Compound	Space group	Theory	Result	experiment
CoNi₂Zn₂P₂S₂	#38	r2SCAN+rVV10	crystal density 5.17 g/cc; formation energy ΔEcp relative to the most competing phases 96 meV per atom; cohesive energy 4.12 eV per atom; N(EF) 0.32 per eV per atom	-
Sr₃PtN₂S₂	#1	r2SCAN	crystal density 4.66 g/cc; formation energy ΔEcp relative to the most competing phases 73 meV per atom; cohesive energy 4.79 eV per atom; N(EF) 0.13 per eV per atom	-
Zn2SnAs2Po	P3m1	r2SCAN+rVV10	crystal density 6.26 g/cc; formation energy ΔEcp relative to the most competing phases 50 meV per atom; cohesive energy 2.77 eV per atom; N(EF) 0.06 per eV per atom	-
Ruddlesden-Popper dicalcium manganate	#142	r2SCAN+U	crystal density 4.10 g/cc; formation energy ΔEcp relative to the most competing phases -14 meV per atom	Ca2MnO4 (K2NiF4 type, I4/mmm): density = 4.067 g/cm³ (powder, 298 K, from measured lattice constants, X-ray density)
manganese titanium nitride Mn₂Ti₃N₅	#123	r2SCAN	crystal density 5.72 g/cc; formation energy ΔEcp relative to the most competing phases 3 meV per atom; cohesive energy 5.85 eV per atom; N(EF) 0.36 per eV per atom	-
Bi₃TeI₃F₄	#156	r2SCAN+rVV10	crystal density 6.54 g/cc; formation energy ΔEcp relative to the most competing phases 170 meV per atom; cohesive energy 2.97 eV per atom	-
copper bismuth antimonide CuBiSb₂	#147	r2SCAN+rVV10	crystal density 7.94 g/cc; formation energy ΔEcp relative to the most competing phases 30 meV per atom; cohesive energy 3.04 eV per atom; N(EF) 0.27 per eV per atom	-
LiBeTiF7	Cm	r2SCAN+U	crystal density 2.46 g/cc; formation energy ΔEcp relative to the most competing phases 28 meV per atom	-
niobium silicide Nb₆Si	#12	r2SCAN	crystal density 7.88 g/cc; formation energy ΔEcp relative to the most competing phases 75 meV per atom; cohesive energy 6.39 eV per atom; N(EF) 0.85 per eV per atom	-
lanthanum gold sulfide LaAuS	#12	r2SCAN+rVV10	crystal density 8.24 g/cc; formation energy ΔEcp relative to the most competing phases 206 meV per atom; cohesive energy 5.24 eV per atom; N(EF) 0.29 per eV per atom	-
Co6Pd2C	P4/mmm	r2SCAN	crystal density 9.09 g/cc; formation energy ΔEcp relative to the most competing phases 209 meV per atom; cohesive energy 4.71 eV per atom; N(EF) 0.53 per eV per atom	-
copper zinc vanadium oxide CuZnVO₄	#24	r2SCAN+U+rVV10	crystal density 4.72 g/cc; formation energy ΔEcp relative to the most competing phases 27 meV per atom	-
ordered Hg₀.₄Zn₀.₆Te	#5	r2SCAN+rVV10	crystal density 6.72 g/cc; formation energy ΔEcp relative to the most competing phases 4 meV per atom; cohesive energy 2.29 eV per atom	-
hafnium zirconium carbide Hf₆Zr₂C	#166	r2SCAN	crystal density 11.31 g/cc; formation energy ΔEcp relative to the most competing phases 31 meV per atom; cohesive energy 6.59 eV per atom; N(EF) 0.62 per eV per atom	-
BaCu2O4	Cmmm	SCAN	crystal density 5.01 g/cc	-
MnPt₂AsF₃	#74	r2SCAN+rVV10	crystal density 8.24 g/cc; formation energy ΔEcp relative to the most competing phases 123 meV per atom; cohesive energy 4.71 eV per atom; N(EF) 0.40 per eV per atom	-